Computed values

crystal, space group, functional, result
potassium nickel palladium oxide (K2NiPd2O6), "C2/m, monoclinic", HSE06, calculated band-gap energy 2.82 eV
P3TeO9, "Cc, monoclinic", r²SCAN, pressure coefficient of the band gap dE_g/dP 29.5 meV/GPa; calculated band gap volume deformation potential -0.67 eV; volume scaling exponent of the magnetic moment 0.05; bulk modulus 22.8 GPa
ordered Cd0.8Zn0.2S, "R3m, rhombohedral", r²SCAN shifted to the HSE06 gap, refractive index n (λ → ∞) 2.29; high-frequency dielectric constant 5.26; n(589 nm) 2.49; birefringence in the long-wavelength limit 0.019; Δn at 589 nm 0.005; lowest photon energy with direct absorption coefficient α_dir ≥ 1 μm⁻¹ 2.24 eV
Ruddlesden–Popper Ba3Hf2S7, "I4/mmm, tetragonal", r²SCAN+rVV10, pressure coefficient of the band gap dE_g/dP -28.0 meV/GPa; calculated band gap volume deformation potential 1.94 eV; calculated direct-gap volume deformation potential aV 2.69 eV; bulk modulus 69.4 GPa
intermetallic Y6Ru5Au, "Immm, orthorhombic", r²SCAN, ωp 5.07 eV; rms band velocity at the Fermi level 6.21 ×10⁵ m/s; resistivity–mean free path product (ρλ) 12.5 ×10⁻¹⁶ Ω m²; plasma frequency along the direction where it is lowest 5.06 eV; largest principal plasma frequency 5.07 eV; ρ × λ (best axis) 12.4 ×10⁻¹⁶ Ω m²
intermetallic ScCoZn2, "Cmcm, orthorhombic", r²SCAN, shear modulus μ 30.3 GPa; elastic modulus 82.2 GPa; Poisson's ratio ν 0.36; volumetric mass density 6.39 g/cm^3; bulk modulus 91.5 GPa; elastic anisotropy index Aᵁ 10
lanthanum ytterbium sulfide (LaYbS3), "Cmcm, orthorhombic", r²SCAN, colour parameter L* 53; CIELAB red-green coordinate a* -2; b* value -2; CIELAB chroma 3
intermetallic Sr4ZnGa3, "Imm2, orthorhombic", r²SCAN, shear modulus μ 14.8 GPa; elastic modulus 37.9 GPa; Poisson's ratio ν 0.29; volumetric mass density 4.17 g/cm^3; bulk modulus 28.6 GPa; elastic anisotropy index Aᵁ 1.2